PET-MAD-S 1.6+D3(BJ) (machine-learned potential) run on CsK2I3 (No. 164) finished: bulk modulus = 12 GPa
r2SCAN run on HfNb2N (No. 129), ε_biax = +3% in the (001) plane, all other strains zero (remark: doubtful: the average over energy may be far from the value at the Fermi level itself, and can even change the other way) finished: density of states within about 0.2 eV of the Fermi level = 0.693 states/eV per atom
PET-OMat-S (machine-learned potential) run on NbCo (No. 10) finished: lowest optical phonon at the zone centre (negative if imaginary) = 69.46 cm⁻¹
SOGGA run on Au2Zn4GeSi (No. 187) finished: formation energy = 0.10 eV/atom
r2SCAN run on chalcopyrite BeGeAs2 (remark: without LO-TO splitting) finished: highest zone-center phonon frequency = 542 cm-1
HSE06 run on Ti3Ta2Zn (Cmmm) (remark: doubtful: the cells may differ in a second way, such as a distortion that only some of them made, so their differences needn't come from the stated change) finished: density of states within about 0.2 eV of the Fermi level = 0.854 states/eV per atom
r2SCAN run on Cs2SeF2Cl4 (No. 139), +0.75% [110] uniaxial strain finished: lowest optical phonon at the zone centre (negative if imaginary) = -28.37 cm⁻¹, mean electronic relative permittivity = 2.870, long-wavelength refractive index (mean over directions) = 1.694
PBEsol run on Nb4GeC2Sb (P-6m2) finished: lowest optical phonon at the zone centre (negative if imaginary) = 90.67 cm⁻¹, resistivity from phonons at 300 K (in the basal plane) = 24.01 μΩ cm, resistivity from phonons at 300 K (along c) = 26.80 μΩ cm, electron-phonon coupling constant λ = 0.543, electrons' mean free path at 300 K = 5.132 nm
PBEsol run on NaZn2GaO4 (No. 121), ε_biax = +2% in the (110) plane, all other strains zero finished: lowest optical phonon at the zone centre (negative if imaginary) = 136.1 cm⁻¹, mean electronic relative permittivity = 4.111, long-wavelength refractive index (mean over directions) = 2.027
r2SCAN run on MgZnSiO4 (No. 74) finished: lowest optical phonon at the zone centre (negative if imaginary) = 166.2 cm⁻¹, mean lattice thermal conductivity at 300 K = 15.31 W/(m K), mean lattice thermal conductivity at 300 K with a single isotope of each element = 15.69 W/(m K)
r2SCAN run on AlBiS2 (P2/c) (remark: doubtful: it includes the strain energy of another functional's geometry) finished: formation energy = -0.89 eV/atom
TM run on CrFe4 (No. 139) (remark: doubtful) finished: formation energy = 0.05 eV/atom
HSE12s run on VS2 (No. 136) finished: volume = 16.7 Å³/atom
rev-vdW-DF2 run on GaB2P3 (No. 156) finished: volume = 14.4 Å³/atom
PET-MAD-S 1.6 (machine-learned potential) run on In2PSb (No. 122) finished: formation energy = -0.28 eV/atom
PBEsol run on HfTiNbN3 (I4mm) finished: lowest optical phonon at the zone centre (negative if imaginary) = 132.0 cm⁻¹